First-principles data

cubic In₂O₃, nickel substitutional on indium (NiIn), In site with O coordination number 6 and average bond distance 2.18 Å, supercell moment 1 μB for charge 0, 2 μB for charge -1 by DD-r²SCAN + one-dimensional multiphonon theory with HSE06 coupling (remark: the host also self-traps holes; from an extrapolated curve; near or past the s-wave limit, so it only shows fast capture; such values missed their lab check badly, and real capture can be far faster) -> hole capture cross section by direct multiphonon emission at 300 K for the defect in charge state -1 1.2e-15 cm²
Si, antimony-gold pair (SbSi–AuSi), spin-polarized, total moment 1 μB at charge state +1 and 2 μB at charge state 0 by HISS + one-dimensional multiphonon theory with HSE06 coupling (remark: the spin is unsure; the carrier changes its orbital on the way; from an extrapolated curve; such values missed their lab check badly, and real capture can be far faster) -> hole capture cross section by direct multiphonon emission at 300 K for the defect in charge state 0 1.8e-15 cm²
Si₂N₂O (space group #36), silicon vacancy (VSi), total magnetic moment 0 μB for q = 0 and 1 μB for q = -1, metastable configuration at q = -1 by r²SCAN + one-dimensional multiphonon theory with HSE06 coupling (remark: one charge is never the lowest (negative U); such values missed their lab check badly, and real capture can be far faster) -> direct multiphonon electron capture cross-section at 300 K, charge state 0 1.7e-21 cm²
monoclinic HfO₂, oxygen vacancy (VO), O site, CN = 4 (Hf), d_avg = 2.20 Å, M = 1 μB (q = +1), 0 μB (q = 0), metastable at q = +1 by r²SCAN + one-dimensional multiphonon theory with HSE06 coupling (remark: other routes probably dominate; such values missed their lab check badly, and real capture can be far faster) -> direct multiphonon electron capture cross-section at 300 K, charge state +1 1.9e-15 cm²
InGaZnO4 (space group P2/m), Li on Zn's site next to a vacancy of In, with its cations ordered, on the In site with 6 O neighbours at a mean 2.19 Å, net spin 2 μB at charge -2 and 1 μB at charge -3 by HISS + one-dimensional multiphonon theory with HSE06 coupling (remark: one charge is never the lowest (negative U); the pair isn't bound at some charges; such values missed their lab check badly, and real capture can be far faster) -> direct multiphonon electron capture cross-section at 300 K, charge state -2 1.3e-19 cm²
GaN, hydrogen-scandium pair (Hᵢ–Sc_Ga), spin-polarized, total moment 1 μB at charge state 0 and 0 μB at charge state -1 by r²SCAN + one-dimensional multiphonon theory with HSE06 coupling (remark: one charge is never the lowest (negative U); the pair isn't bound at some charges; from an extrapolated curve; other routes probably dominate; such values missed their lab check badly, and real capture can be far faster) -> hole capture cross section by direct multiphonon emission at 300 K for the defect in charge state -1 1.1e-14 cm²
4H-SiC, vacancy-gallium pair (VC–GaSi), on the hexagonal site of Si and the quasi-cubic site of C, magnetic moment 1 μB at charge 0 and 0 μB at charge -1, metastable configuration at charge 0 by DD-r²SCAN + one-dimensional multiphonon theory with HSE06 coupling (remark: a lower electronic state was found; such values missed their lab check badly, and real capture can be far faster) -> direct multiphonon electron capture cross-section at 300 K, charge state 0 2.2e-16 cm²
C (space group Fd-3m), Fe on C's site, net spin 0 μB at charge 0 and 1 μB at charge -1 by r²SCAN + one-dimensional multiphonon theory with HSE06 coupling (remark: from an extrapolated curve; other routes probably dominate; such values missed their lab check badly, and real capture can be far faster) -> direct multiphonon electron capture cross-section at 300 K, charge state 0 6.7e-18 cm²
β-Ga2O3 (space group C2/m), interstitial C, net spin 0 μB at charge +4 and 1 μB at charge +3 by HSE06 + one-dimensional multiphonon theory (remark: one charge is never the lowest (negative U); from an extrapolated curve; near or past the s-wave limit, so it only shows fast capture; such values missed their lab check badly, and real capture can be far faster) -> direct multiphonon electron capture cross-section at 300 K, charge state +4 8.3e-13 cm², direct multiphonon electron capture cross-section at 150 K, charge state +4 1.2e-12 cm², direct multiphonon electron capture cross-section at 450 K, charge state +4 6.7e-13 cm², electron trapping coefficient at 300 K via direct multiphonon emission, trap charge state +4 prior to capture 1.9e-05 cm³/s, activation energy of the electron capture cross-section near 300 K, charge state +4 -0.01 eV
ZnSe, nickel substitutional on zinc (NiZn), spin-polarized, total moment 2 μB at charge state 0 and 1 μB at charge state -1 by HSE06 + one-dimensional multiphonon theory (remark: other routes probably dominate; such values missed their lab check badly, and real capture can be far faster) -> direct multiphonon electron capture cross-section at 300 K, charge state 0 5.8e-20 cm², direct multiphonon electron capture cross-section at 150 K, charge state 0 2.8e-21 cm², direct multiphonon electron capture cross-section at 450 K, charge state 0 3.1e-19 cm², electron trapping coefficient at 300 K via direct multiphonon emission, trap charge state 0 prior to capture 1.9e-12 cm³/s, activation energy of the electron capture cross-section near 300 K, charge state 0 0.12 eV
β-Si3N4 (space group P63/m), vacancy of Si, net spin 2 μB at charge 0 and 1 μB at charge -1 by HSE06 + one-dimensional multiphonon theory (remark: a real capture probably passes through an excited state; from an extrapolated curve; near or past the s-wave limit, so it only shows fast capture; such values missed their lab check badly, and real capture can be far faster) -> hole capture cross section by direct multiphonon emission at 300 K for the defect in charge state -1 1.6e-13 cm², hole capture cross section by direct multiphonon emission at 150 K for the defect in charge state -1 3e-13 cm², hole capture cross section by direct multiphonon emission at 450 K for the defect in charge state -1 1.2e-13 cm², direct multiphonon rate coefficient for hole capture at T = 300 K into the defect with initial charge q = -1 1.8e-06 cm³/s, activation energy of the hole capture cross section near 300 K for charge state -1 -0.02 eV
zinc-blende GaAs (space group F-43m), vacancy of As, net spin 1 μB at charge 0 and 0 μB at charge -1 by HSE06 + one-dimensional multiphonon theory (remark: one charge is never the lowest (negative U); one vibration describes it poorly; such values missed their lab check badly, and real capture can be far faster) -> direct multiphonon electron capture cross-section at 300 K, charge state 0 4.7e-14 cm², direct multiphonon electron capture cross-section at 150 K, charge state 0 9.3e-14 cm², direct multiphonon electron capture cross-section at 450 K, charge state 0 3.1e-14 cm², electron trapping coefficient at 300 K via direct multiphonon emission, trap charge state 0 prior to capture 2.2e-06 cm³/s, activation energy of the electron capture cross-section near 300 K, charge state 0 -0.03 eV